First-principles data

Task: estimate the r2SCAN+rVV10 result for the reaction O-H* + RuCpEt(CO)2 → O-RuEt(CO)2* + CpH (RuCpEt(CO)2 = dicarbonyl(cyclopentadienyl)(ethyl)ruthenium) on model SiOCH: methylated a-SiO2, 2.8 Si-CH3 nm⁻², 1.4 OH nm⁻² (A = 1.45 nm² per cell) (remark: this method missed its lab check on barriers; one patch of a glass that a learned potential made; the slab may have a lower form).
Answer: energy barrier with respect to the adsorbed state 1.29 eV and ΔE‡ relative to the separated reactants 0.52 eV

Task: estimate the r2SCAN+rVV10 result for the reaction Ge2H6(g) → GeH3* + GeH3* (dissociative adsorption) at the two atoms of one dimer (bare Si and bare Si) on otherwise chlorine-covered silicon (001)-(2×1) surface (A = 2.36 nm² per surface cell) (remark: this method missed its lab check on barriers; a lower path may exist).
Answer: activation energy with respect to the adsorbed reactant 0.87 eV, ΔETS with reactants at infinite separation as reference 0.09 eV and reverse reaction barrier 2.76 eV